Computed values

V4Zn2O9 in C2/m by r²SCAN+U -> ΔH_f -2.22 eV atom⁻¹
SnTi2Hf in Cmcm by r2SCAN -> ΔH_f -0.34 eV atom⁻¹